monoclinic AcAg₂InF₈ (space group P2/m, #10) by DFT-r2SCAN => nearest neighbours (In–F) 2.09 Å, nearest neighbours (Ag–F) 2.43 Å, nearest neighbours (Ac–F) 2.46 Å
orthorhombic CaCuPu₂O₈ (space group Cmmm, #65) by r2SCAN+U => nearest neighbours (Pu–O) 1.88 Å, nearest neighbours (Cu–O) 1.98 Å, nearest neighbours (Ca–O) 2.17 Å
SrLa5N6 (space group C2/m) by DFT-r2SCAN => nearest neighbours (La–N) 2.52 Å, nearest neighbours (Sr–N) 2.75 Å
Hf2GeAs3 (space group P-4m2) by DFT-r2SCAN => nearest neighbours (Ge–As) 2.61 Å, nearest neighbours (Hf–As) 2.78 Å